First-principles data

According to DFT (PBEsol), Ca-site Ti (TiCa) in 6R-CaSi2 (space group R-3m, No. 166) (1/8 substitution) has a unit-cell parameter a of 3.826 Å, a lattice constant c of 29.12 Å, an average bond length at the dopant site (7 nearest neighbors) of 2.822 Å and a relative change in mean atomic volume of -3.719 %.
At the DFT (PBEsol) level, TaMo2SbN2 (space group P4mm) shows a unit-cell parameter a of 3.083 Å, a lattice constant c of 8.373 Å, a density ρ of 10.91 g/cm³, a mean nearest-neighbour distance of 2.247 Å and a min. internuclear distance of 2.109 Å.
According to DFT-LDA, In5P4As (space group R3m) has a unit-cell parameter a of 4.154 Å and a lattice constant c of 50.84 Å.
According to DFT (PBEsol), PtCuAl4 (space group P4/mmm) has a unit-cell parameter a of 4.114 Å, a lattice constant c of 5.825 Å, a density ρ of 6.172 g/cm³, a mean nearest-neighbour distance of 2.508 Å and a min. internuclear distance of 2.501 Å.
According to DFT (PBE), Cl-site S (SCl) (next to 2 Li and 4 Na) in Cl8Li2MnNa4 (space group I4/mmm, No. 139) (1/16 substitution) has a unit-cell parameter a of 7.860 Å, a lattice constant c of 11.08 Å, an average bond length at the dopant site (6 nearest neighbors) of 2.653 Å and a relative change in mean atomic volume of 0.948 %.
According to DFT (PBEsol), Ge3SnZr4 (space group P3m1, No. 156) (with +2.4% equibiaxial strain parallel to (0001) in the ordered crystal's frame) has a unit-cell parameter a of 3.654 Å and a lattice constant c of 15.15 Å.
According to r2SCAN meta-GGA, W-site Ta (TaW) in MoN3W2 (space group R32, No. 155) (with 25% tantalum) has a unit-cell parameter a of 4.982 Å, a lattice constant c of 8.580 Å, an average bond length at the dopant site (6 nearest neighbors) of 2.192 Å and a relative change in mean atomic volume of 0.988 %.
At the PBE+D3(BJ) level, C2As2Te (space group P-3m1) shows a unit-cell parameter a of 3.169 Å and a lattice constant c of 9.220 Å.
According to DFT (PBEsol), In-site Cd (CdIn) in orthorhombic InS (with 12.5% cadmium) has a unit-cell parameter a of 3.946 Å, a lattice parameter b of 11.17 Å, a lattice constant c of 3.923 Å, an average bond length at the dopant site (4 nearest neighbors) of 2.717 Å and a relative change in mean atomic volume of -6.479 %.
At the DFT (PBE) level, N2ScY (space group C2/m, No. 12) shows a unit-cell parameter a of 11.06 Å, a lattice parameter b of 3.337 Å, a lattice constant c of 5.797 Å and a conventional-cell β of 100.1 degrees.
According to DFT (PBEsol), FeLa3O6 (space group R3, No. 146) has a unit-cell parameter a of 5.927 Å and a lattice constant c of 14.56 Å.
At the DFT-LDA level, C6Ti5W (space group C2/m, No. 12) shows a unit-cell parameter a of 13.12 Å, a lattice parameter b of 3.019 Å, a lattice constant c of 6.042 Å, a density ρ of 7.061 g/cm³, a mean nearest-neighbour distance of 2.123 Å and a conventional-cell β of 103.3 degrees.